Simulation summary

r2SCAN predicts that Re diffusion along the Σ11 (113)[1-10] symmetric tilt grain boundary in fcc Rh (remark: this method missed its lab check; not relaxed in its magnetic state) has a ΔE_seg (reference: most stable solute site in bulk Rh, negative = segregation favored) of -0.02 eV.